DFT results

| Compound | System | Functional | Remark | Length of the new silicon–fluorine bond in the reaction product [Å] | Length of the new silicon–hydrogen bond in the reaction product [Å] |
|---|---|---|---|---|---|
| H-Si(111) surface with each top Si atom singly terminated | etch step (*Si)3SiCl + HF(g) → (*Si)2SiClF + *SiH (HF breaking the Si-Si back bond), 1.15 nm² surface cell | r2SCAN+rVV10 | other bonds change too | 1.62 | 1.50 |